Calculated properties

| crystal | method | minimum Ir-Ir distance [Å] |
|---|---|---|
| Σ65 (740)[001] symmetric tilt grain boundary in fcc Ir | r²SCAN | 2.43 |